bixbyite scandium oxide, vacancy on the oxygen sublattice, net spin 0 μB at charge +2 and 1 μB at charge +1
functional: HSE06 + one-dimensional multiphonon theory
remark: from an extrapolated curve; other routes probably dominate; depends on where the coupling is taken; such values missed their lab check badly, and real capture can be far faster
direct multiphonon capture cross-section at 300 K (electron capture at charge +2): 4.7e-17 cm²
direct multiphonon capture cross-section at 150 K (electron capture at charge +2): 3.1e-17 cm²
direct multiphonon capture cross-section at 450 K (electron capture at charge +2): 1e-16 cm²
direct multiphonon capture coefficient at 300 K (electron capture at charge +2): 5.3e-10 cm³/s
activation energy of the capture cross-section near 300 K (electron capture at charge +2): 0.04 eV

InGaZnO4 (P2/m), Sn on Ga's site next to interstitial F, with its cations ordered, net spin 1 μB at charge +1 and 0 μB at charge 0
functional: DD-r2SCAN + one-dimensional multiphonon theory with HSE06 coupling
remark: one vibration describes it poorly; from an extrapolated curve; other routes probably dominate; such values missed their lab check badly, and real capture can be far faster
direct multiphonon capture cross-section at 300 K (hole capture at charge 0): 7.2e-17 cm²

rutile (titanium dioxide), molybdenum replacing titanium, net spin 0 μB at charge +2 and 1 μB at charge +1
functional: r2SCAN + one-dimensional multiphonon theory with HSE06 coupling
remark: depends on the cell's size; from an extrapolated curve; other routes probably dominate; such values missed their lab check badly, and real capture can be far faster
direct multiphonon capture cross-section at 300 K (electron capture at charge +2): 4.1e-16 cm²

bixbyite indium oxide (Ia-3), tin replacing indium neighboring a vacancy on the indium sublattice, on the In site with 6 O neighbours at a mean 2.18 Å and the In site with 6 O neighbours at a mean 2.19 Å, net spin 1 μB at charge +1 and 0 μB at charge 0
functional: DD-r2SCAN + one-dimensional multiphonon theory with HSE06 coupling
remark: one charge is never the lowest (negative U); the host also self-traps holes; from an extrapolated curve; such values missed their lab check badly, and real capture can be far faster
direct multiphonon capture cross-section at 300 K (hole capture at charge 0): 1e-16 cm²

β-gallium oxide (C2/m), carbon replacing oxygen neighboring a vacancy on the oxygen sublattice, on the O site with 4 Ga neighbours at a mean 2.01 Å and the O site with 3 Ga neighbours at a mean 1.87 Å, net spin 1 μB at charge -1 and 0 μB at charge -2, in a metastable form at charge -1
functional: HSE06 + one-dimensional multiphonon theory
remark: one charge is never the lowest (negative U); the carrier changes its orbital on the way; such values missed their lab check badly, and real capture can be far faster
direct multiphonon capture cross-section at 300 K (electron capture at charge -1): 4.8e-18 cm²
direct multiphonon capture cross-section at 150 K (electron capture at charge -1): 2.1e-18 cm²
direct multiphonon capture cross-section at 450 K (electron capture at charge -1): 6.3e-18 cm²
direct multiphonon capture coefficient at 300 K (electron capture at charge -1): 1.1e-10 cm³/s
activation energy of the capture cross-section near 300 K (electron capture at charge -1): 0.02 eV

alpha-quartz SiO2 (P3221), F on O's site next to Sn on Si's site, net spin 1 μB at charge 0 and 0 μB at charge -1, in a metastable form at charge 0
functional: HSE06 + one-dimensional multiphonon theory
remark: it has rearranged away from the named sites; one vibration describes it poorly; such values missed their lab check badly, and real capture can be far faster
direct multiphonon capture cross-section at 300 K (electron capture at charge 0): 3.3e-21 cm²
direct multiphonon capture cross-section at 150 K (electron capture at charge 0): 8.5e-22 cm²
direct multiphonon capture cross-section at 450 K (electron capture at charge 0): 1.4e-20 cm²
direct multiphonon capture coefficient at 300 K (electron capture at charge 0): 5.5e-14 cm³/s
activation energy of the capture cross-section near 300 K (electron capture at charge 0): 0.08 eV

zinc-blende InP (F-43m), In on P's site, net spin 3 μB at charge +1 and 2 μB at charge 0
functional: HSE06 + one-dimensional multiphonon theory
remark: from an extrapolated curve; other routes probably dominate; depends on where the coupling is taken; such values missed their lab check badly, and real capture can be far faster
direct multiphonon capture cross-section at 300 K (electron capture at charge +1): 1.5e-18 cm²
direct multiphonon capture cross-section at 150 K (electron capture at charge +1): 2e-19 cm²
direct multiphonon capture cross-section at 450 K (electron capture at charge +1): 3.3e-18 cm²
direct multiphonon capture coefficient at 300 K (electron capture at charge +1): 6.3e-11 cm³/s
activation energy of the capture cross-section near 300 K (electron capture at charge +1): 0.06 eV

β-Si3N4 (P63/m), C on N's site next to interstitial H, on the N site with 3 Si neighbours at a mean 1.74 Å, net spin 1 μB at charge -1 and 0 μB at charge -2, in a metastable form at charge -2
functional: HISS + one-dimensional multiphonon theory with HSE06 coupling
remark: one charge is never the lowest (negative U); the pair isn't bound at some charges; such values missed their lab check badly, and real capture can be far faster
direct multiphonon capture cross-section at 300 K (electron capture at charge -1): 2.8e-21 cm²

rhombohedral perovskite lanthanum aluminate, strontium replacing lanthanum, net spin 1 μB at charge 0 and 0 μB at charge -1
functional: DD-r2SCAN + one-dimensional multiphonon theory with HSE06 coupling
remark: from an extrapolated curve; other routes probably dominate; near or past the s-wave limit, so it only shows fast capture; such values missed their lab check badly, and real capture can be far faster
direct multiphonon capture cross-section at 300 K (hole capture at charge -1): 1.3e-13 cm²

C-type yttrium oxide, aluminum replacing yttrium, on the Y site with 6 O neighbours at a mean 2.28 Å, net spin 0 μB at charge 0 and 1 μB at charge -1
functional: DD-r2SCAN + one-dimensional multiphonon theory with HSE06 coupling
remark: from an extrapolated curve; such values missed their lab check badly, and real capture can be far faster
direct multiphonon capture cross-section at 300 K (electron capture at charge 0): 3.5e-14 cm²

sinoite (disilicon dinitride oxide), oxygen antisite on the nitrogen site, net spin 0 μB at charge +1 and 1 μB at charge 0
functional: r2SCAN + one-dimensional multiphonon theory with HSE06 coupling
remark: one charge is never the lowest (negative U); one vibration describes it poorly; from an extrapolated curve; other routes probably dominate; such values missed their lab check badly, and real capture can be far faster
direct multiphonon capture cross-section at 300 K (electron capture at charge +1): 7.8e-19 cm²

sapphire (alumina), gallium replacing aluminum neighboring a hydrogen interstitial, net spin 1 μB at charge -2 and 0 μB at charge -3, in a metastable form at charge -3
functional: DD-r2SCAN + one-dimensional multiphonon theory with HSE06 coupling
remark: the pair isn't bound at some charges; depends on where the coupling is taken; such values missed their lab check badly, and real capture can be far faster
direct multiphonon capture cross-section at 300 K (electron capture at charge -2): 1.3e-18 cm²

wurtzite gallium nitride (P6_3mc), zinc replacing gallium neighboring a vacancy on the gallium sublattice, net spin 2 μB at charge -2 and 1 μB at charge -3, in a metastable form at charge -3
functional: HSE06 + one-dimensional multiphonon theory
remark: the pair isn't bound at some charges; from an extrapolated curve; such values missed their lab check badly, and real capture can be far faster
direct multiphonon capture cross-section at 300 K (electron capture at charge -2): 9.2e-21 cm²
direct multiphonon capture cross-section at 150 K (electron capture at charge -2): 1e-21 cm²
direct multiphonon capture cross-section at 450 K (electron capture at charge -2): 2.7e-20 cm²
direct multiphonon capture coefficient at 300 K (electron capture at charge -2): 2.4e-13 cm³/s
activation energy of the capture cross-section near 300 K (electron capture at charge -2): 0.07 eV

wurtzite aluminum nitride (P6_3mc), oxygen replacing nitrogen, net spin 0 μB at charge +1 and 1 μB at charge 0
functional: r2SCAN + one-dimensional multiphonon theory with HSE06 coupling
remark: one charge is never the lowest (negative U); from an extrapolated curve; such values missed their lab check badly, and real capture can be far faster
direct multiphonon capture cross-section at 300 K (electron capture at charge +1): 2e-15 cm²

tetragonal strontium titanate, rhenium replacing titanium, net spin 2 μB at charge +1 and 3 μB at charge 0
functional: HISS + one-dimensional multiphonon theory with HSE06 coupling
remark: depends on the cell's size; may include a distortion of the host itself; such values missed their lab check badly, and real capture can be far faster
direct multiphonon capture cross-section at 300 K (electron capture at charge +1): 1.4e-14 cm²

zinc blende ZnSe, chromium replacing zinc, net spin 3 μB at charge +1 and 4 μB at charge 0
functional: HISS + one-dimensional multiphonon theory with HSE06 coupling
remark: such values missed their lab check badly, and real capture can be far faster
direct multiphonon capture cross-section at 300 K (hole capture at charge 0): 1.2e-14 cm²